First-principles data

LAK on r2SCAN geometries gives GaSb:S (F-43m, N_S = 2.7×10²⁰ cm⁻³, 1.56% of Sb sites) (periodic array of neutral dopants, at the undoped r2SCAN+rVV10 lattice, no spin-orbit coupling) (remark: not checked against measurements) a rigid-band Fermi level above the CBM of the pristine host at the same electron density of 0.349 eV and a Fermi-level density of states N(E_F) for the same number of electrons in rigid host bands of 2e+21 per eV per cm³.